Calculated properties

wurtzite AlN (P6₃mc, #186), O(N)–V(Al) center, charge 0, spin 1, about Cs symmetry, nucleus: Al with 4 N at 1.87 to 1.89 Å, 1.87 Å from the atom with the most spin, mean of 2 alike, the lower in isotropic coupling's size of 2 such by HSE06 (remark: the isotropic part lacks core polarization) -> smallest-magnitude principal value of the ²⁷Al hyperfine tensor -12.5 MHz, intermediate-magnitude principal component of A(²⁷Al) -13.8 MHz, principal ²⁷Al hyperfine coupling of largest magnitude -14.0 MHz
alpha-Al2O3 (R-3c), interstitial Fe, charge -1, spin 1/2, about C1 symmetry, nucleus: Al with 6 O at 1.73 to 2.02 Å, 4.49 Å from the atom with the most spin by HSE06 (remark: this charge is never the stable one; the isotropic part lacks core polarization) -> smallest-magnitude principal value of the ²⁷Al hyperfine tensor -18.3 MHz, intermediate-magnitude principal component of A(²⁷Al) -18.4 MHz, principal ²⁷Al hyperfine coupling of largest magnitude -20.1 MHz
HfZrO4 (Pc), Al on Zr's site next to a vacancy of O, polar orthorhombic phase, Hf and Zr in alternate (001) planes, charge +2, spin 1/2, on the O site with 2 Hf and 2 Zr at a mean 2.19 Å, about C1 symmetry, nucleus: Al with 6 O at 1.92 to 1.98 Å, part of the defect, 1.95 Å from the atom with the most spin by HSE06 (remark: the isotropic part lacks core polarization) -> smallest-magnitude principal value of the ²⁷Al hyperfine tensor -23.1 MHz, intermediate-magnitude principal component of A(²⁷Al) -26.0 MHz, principal ²⁷Al hyperfine coupling of largest magnitude -26.4 MHz
α-quartz SiO₂ (P3₂21, #154), Al(Si)–V(O) center, charge 0, spin 1/2, about C1 symmetry, nucleus: Al with 3 O at 1.67 to 1.69 Å, part of the defect, 3.09 Å from the atom with the most spin by HSE06 (remark: this charge is never the stable one; the isotropic part lacks core polarization) -> smallest-magnitude principal value of the ²⁷Al hyperfine tensor 49.2 MHz, intermediate-magnitude principal component of A(²⁷Al) 49.4 MHz, principal ²⁷Al hyperfine coupling of largest magnitude 72.2 MHz